PBEsol gives m-ZrO$_{2}$ (010) (film thickness 10.4 Å) a surface energy of 2.46 J/m2. As measured, ZrO2 (monoclinic, P21/c) has a mean surface energy of 1.9 J/m² (surface enthalpy, derived from experimental data). r2SCAN predicts that Ca$_{3}$S$_{2}$Se (11$\bar{2}$0) (space group #187) (film thickness 4.0 Å) has a surface energy of 0.70 J/m2. PBEsol predicts that the (001) surface of TiNbN2 (space group I41/amd) (6.4 Å film) has a surface energy of 1.49 J/m2. PBE+D4 predicts that the (111) surface of fluorite-type SrCl2 (space group Fm-3m) (16.0 Å film) has a surface energy of 0.27 J/m2. PBEsol gives ordered Hf$_{0.5}$Zr$_{0.5}$H$_{2}$ (010) (space group #12) (film thickness 3.5 Å) (remark: doubtful: it includes the strain energy of another functional's geometry) a surface energy of 1.81 J/m2. LDA gives Co$_{2}$NiSi$_{6}$ (100) (space group #139) (film thickness 3.8 Å) (remark: doubtful: it includes the strain energy of another functional's geometry) a surface energy of 1.94 J/m2. PBE gives ScZnInO$_{4}$ (11$\bar{2}$0) (space group #160) (film thickness 3.4 Å) a surface energy of 0.79 J/m2. PBE gives YSc$_{4}$N$_{5}$ (010) (space group #71) (film thickness 6.9 Å) a surface energy of 1.10 J/m2. PBEsol predicts that NiAs-type NiTe (11$\bar{2}$0) (space group #194) (film thickness 4.0 Å) has a surface energy of 0.50 J/m2. PBEsol predicts that TiPdGe (10$\bar{1}$0) (space group #189) (film thickness 15.1 Å) has a surface energy of 2.04 J/m2. PBEsol predicts that the (010) surface of TaAl (space group Cmmm) (6.3 Å film) (remark: doubtful: it includes the strain energy of another functional's geometry) has a surface energy of 2.24 J/m2. PET-OMat-S (machine-learned potential) predicts that ordered TaAs$_{0.5}$P$_{0.5}$ (010) (space group #44) (film thickness 8.6 Å) has a surface energy of 2.49 J/m2.